Computed values

Cu3Sn (P6_3/mmc, #194)
functional: DFT-LDA
remark: doubtful: it includes the strain energy of another functional's geometry
formation energy: 0.03 eV/atom
expt.: Cu3Sn (ε): formation enthalpy = -31 kJ/mol (298 K)

KRuO3 (P2_1/c, #14)
functional: DFT (PBEsol)
remark: doubtful: the cell isn't fully relaxed
magnetic moment: 0.05 μB per atom

Ag4Zn (C2/m), (110) surface, 10.2 Å film
functional: HSE06 hybrid DFT
near-Fermi-level density of states (DOS, window half-width ≈ 0.2 eV): 0.271 states/eV per atom

LiTaRuSi (F-43m)
functional: HSEsol
theoretical widest band gap in the vicinity of the Fermi level: 1.105 eV
theoretical energy gap between occupied and unoccupied states: 1.105 eV